Computed values

modified-fluorite RuO₂ / r²SCAN / maximum local magnetic moment: 0.57 μB / magnetic polarization J: 0.00 T / Fermi-level spin polarization magnitude: 0.0 % / energy by which FM order is favored over the best competing order: -6 meV per magnetic atom
Cd1 O4 Rb6 (P6₃mc) / r²SCAN / E_form: -1.18 eV atom⁻¹
Ba2GaNbO6 (P63/mmc) / r2SCANh / E_form: -2.94 eV atom⁻¹
Al3 Fe1 Rh4 (Im-3m) / r²SCAN / D_calc: 8.59 g/cm^3 / energy above the lowest-energy combination of other phases: -6 meV per atom / crystal binding energy relative to isolated atoms: 5.60 eV atom⁻¹ / N(EF): 0.33 per eV per atom
Fe1 Mn1 Na2 O4 (P2/m) / r2SCAN+U / total magnetic moment per atom: 0.00 μ_B/atom
Al3 P1 Se3 (C222₁) / r²SCAN / E_form: -0.93 eV atom⁻¹
C1 N1 Ti2 (I4₁/amd) / r²SCAN / E_form: -1.51 eV atom⁻¹
Au1 La1 O2 (Pbcm) / r²SCAN / D_calc: 8.28 g/cm^3 / energy above the lowest-energy combination of other phases: 126 meV per atom / crystal binding energy relative to isolated atoms: 5.56 eV atom⁻¹
F1 Li1 Mo2 S4 (P3m1) / HSE / theoretical direct gap Eg^dir: 1.59 eV
matlockite (PbClF) (P4/nmm) / r2SCAN+rVV10 / E_form: -2.09 eV atom⁻¹; vs experimental value: formation enthalpy = -534.7 kJ/mol (298 K)
Fe2 Li2 Mn1 O5 (C2) / r²SCAN / maximum local magnetic moment: 3.67 μB / magnetic polarization J: 0.00 T / energy by which FM order is favored over the best competing order: -384 meV per magnetic atom
Ag1 Na2 O4 P1 (I-4) / r²SCAN / E_form: -1.96 eV atom⁻¹
Bi2 Mg2 Sr1 (P-3m1) / HSE / theoretical direct gap Eg^dir: 1.13 eV
As2 Rb1 Sb1 Zn4 (P4/mmm) / r²SCAN / D_calc: 5.39 g/cm^3 / energy above the lowest-energy combination of other phases: 19 meV per atom / crystal binding energy relative to isolated atoms: 2.19 eV atom⁻¹
V1 Zn1 (P4/mmm) / r²SCAN / D_calc: 6.71 g/cm^3 / crystal binding energy relative to isolated atoms: 3.06 eV atom⁻¹ / N(EF): 0.44 per eV per atom
KCaF3 (R3c) / PBE0 / theoretical direct gap Eg^dir: 9.49 eV / D_calc: 2.65 g/cm^3 / energy above the lowest-energy combination of other phases: 5 meV per atom; vs experimental value: KCaF3 (Pnma): band gap = 10.86 eV, density = 2.67 g/cm³ (single crystal, laser host, lightly Yb-doped)